[PBEsol] VSnSe4, sheet, -2% uniaxial strain in its plane, at right angles to a shortest lattice vector: density of states within about 0.2 eV of the Fermi level = 0.456 states/eV per atom, energy relative to the unstrained cell = 3.268 meV/atom, uniaxial stress, positive in tension = -1.360 N/m
[SevenNet-0 (machine-learned potential)] Ba3HfTi2O9 [Pmm2], uniaxially strained by -1.6% along [010]: energy relative to the unstrained cell = 2.423 meV/atom, uniaxial stress, positive in tension = -3.484 GPa